DFT results

the reaction CCHCH2CCCHC* → CHCCCH2CHC* + C* on Ir(111) by optB88-vdW//rev-vdW-DF2 (remark: not checked against measurements) -> reaction energy E_rxn, non-interacting separate adsorbates 0.13 eV
surface reaction BOH_ads → OH_ads + B_ads on single-crystal Mo(111) by r²SCAN+rVV10//rev-vdW-DF2 (remark: not checked against measurements) -> reaction energy E_rxn, non-interacting separate adsorbates -0.14 eV
Ta(NH2)(HI)I3(ads) → Ta(NH2)I3(ads) + HI(ads) on ε-TaN(10-11) (N termination) by r²SCAN+rVV10//rev-vdW-DF2 (remark: this method puts whole depositions too far uphill) -> reaction energy E_rxn, non-interacting separate adsorbates -1.24 eV
reaction Co(iPr-amd)* → Co(CH3CH(CH2)NC(CH3)NCH(CH3)CH3)* + H* on Al/Co-terminated CoAl(110), iPr-amd: N,N'-diisopropylacetamidinate by r²SCAN+rVV10//rev-vdW-DF2 (remark: this method puts whole depositions too far uphill; the energy of spin polarization is rev-vdW-DF2's; the program warned about an electronic state; the slab's lower magnetic state isn't used) -> reaction energy E_rxn, non-interacting separate adsorbates -0.32 eV